First-principles data

the reaction Mo(C6H6)2* → Mo(cyclo[CCHCHCHCHCH])(C6H6)* + H* on Mo(110) precovered with 9.1 NH per nm² (1.75 nm² cell) was studied in harmonic transition-state theory on r2SCAN+rVV10//rev-vdW-DF2 (remark: the same calculation in rev-vdW-DF2 missed its lab check on clean surfaces' barriers; the barrier may be too high, as the path starts above the reactants' lowest state; the layer rearranges into a higher form than its reference, and a lower one may exist; any barrier to entering the layer is left out; may be too fast, as any rise to the separated fragments isn't counted), where its log10 of the reaction probability per collision from the gas (300 °C, if the layer doesn't block it) equals 0.0.
the reaction Ru(cymene)(tmm)* → Ru(cyclo[C(CH(CH3)2)CHCHC(CH2)CHCH])(tmm)* + H* on Ru(0001) precovered with 5.0 H per nm² (1.59 nm² cell, cymene: p-cymene, tmm: trimethylenemethane) was studied in harmonic transition-state theory on RPBE//rev-vdW-DF2 (remark: the search may have missed a lower arrangement of the layer; any barrier to entering the layer is left out; may be too fast, as any rise to the separated fragments isn't counted), where its log10 of the reaction probability per collision from the gas (300 °C, if the layer doesn't block it) equals -18.0.
the reaction CH3CH2OH* → CH3CHOH* + H* on Ir(111) precovered with 11.6 F per nm² (1.03 nm² cell) was studied in harmonic transition-state theory on optB88-vdW//rev-vdW-DF2 (remark: the same calculation in rev-vdW-DF2 missed its lab check on clean surfaces' barriers; any barrier to entering the layer is left out), where its log10 of the reaction probability per collision from the gas (300 °C, if the layer doesn't block it) equals 0.0.
the loss of one H atom from adsorbed C2H4 to the Rh(111) surface, leaving CH2CH* and H*, at a carbon precoverage of 4.0 atoms per nm² (1.01 nm² cell) was studied in harmonic transition-state theory on r2SCAN+rVV10//rev-vdW-DF2 (remark: the same calculation in rev-vdW-DF2 missed its lab check on clean surfaces' barriers; any barrier to entering the layer is left out; the slab's lower magnetic state isn't used), where its log10 of the reaction probability per collision from the gas (300 °C, if the layer doesn't block it) equals 0.0.
the reaction Cu(dmap)2* → Cu(CH3N(CH3)CH2C(CH3)O)(dmap)* + H* on Al-terminated θ-CuAl2(001) precovered with 3.8 CH3 per nm² (1.83 nm² cell, dmap: 1-dimethylamino-2-propoxide) was studied in harmonic transition-state theory on RPBE//rev-vdW-DF2 (remark: the barrier may be too high, as the path starts above the reactants' lowest state; the surface itself rearranges; the layer rearranges into a higher form than its reference, and a lower one may exist; the search may have missed a lower arrangement of the layer; may be too fast, as any rise to the separated fragments isn't counted), where its log10 of the reaction probability per collision from the gas (300 °C, if the layer doesn't block it) equals -6.5.
Within harmonic transition-state theory on r2SCAN+rVV10//rev-vdW-DF2, the reaction Si3H8* → SiH3SiH2* + SiH3* on Mo/Si-terminated tetragonal MoSi2(110) (remark: the same calculation in rev-vdW-DF2 missed its lab check on barriers; it probably has a faster way to split) is found to have a log10 of the reaction probability per collision from the gas (300 °C) of 0.0.